With r²SCAN, we obtain for antipolar orthorhombic Pbca ZrO₂ (polar-phase (101) in-plane lattice, ε∥ = -1%, this phase in its lowest-energy epitaxial orientation) (remark: not checked against measurements) a calculated bandgap of 4.36 eV.